Simulation summary

Calculations on Tl3PaU2Se6 (C2/m) with r²SCAN+rVV10 yield a formation energy of -1.17 eV/atom. With DFT-r2SCAN, we obtain for Sr3Au8Bi (R3m) an interband ε2 (3 eV) of 10 and an interband ε2 (5 eV) of 4.6.